Simulation summary

According to rVV10, Ta_Pu in B2 Os1 Pu1 (space group Pnma, no. 62) (substitution level 1/8) has a density of states within about 0.4 eV of the Fermi energy of 1.092 states/eV per atom, a spin polarisation in the vicinity of the Fermi level of 76.24 %, a net spin magnetisation per cell of 30.25 Bohr magnetons and a max. atomic spin moment m_s of 4.068 Bohr magnetons.